r2SCAN gives SrPd4Ag (space group F-43m) a real dielectric function ε1(633 nm) of -5.4 and an ε2 at 633 nm of 13.
r2SCAN predicts that MgPt2Ag (space group P4/mmm) has a real dielectric function ε1(633 nm) of -5.4 and an ε2 at 633 nm of 16.
r2SCAN gives Ba3Au4Ga2 (space group C2/m) a real dielectric function ε1(633 nm) of -8.5 and an ε2 at 633 nm of 11.
r2SCAN gives Ho5In3 (space group P6_3/mcm) a real dielectric function ε1(633 nm) of -2.3 and an ε2 at 633 nm of 20.
r2SCAN predicts that HfTaMo6 (space group Amm2) has a real dielectric function ε1(633 nm) of -2.2 and an ε2 at 633 nm of 26.
r2SCAN+rVV10 gives SrPtSb (space group P6_3/mmc) a real dielectric function ε1(633 nm) of -4.9 and an ε2 at 633 nm of 7.2.
r2SCAN predicts that YSc2MgC (space group P4/mmm) has a real dielectric function ε1(633 nm) of 6.3 and an ε2 at 633 nm of 14.
r2SCAN gives Sc6In2C (space group Fm-3m) a real dielectric function ε1(633 nm) of -1.8 and an ε2 at 633 nm of 17.